Calculated properties

compound & symmetry & method & ρ_calc [g/cm^3] & average nearest-neighbor distance [Å] & unit-cell parameter a [Å] & b lattice parameter [Å] & c [Å] & average of the 4 shortest interatomic distances from the Ti site [Å] \\
\hline
orthorhombic ordered Ti0.75Zr0.25O2 & No. 38 & PBE & 3.969 & 1.897 & 3.799 & 6.223 & 12.84 & 1.913 \\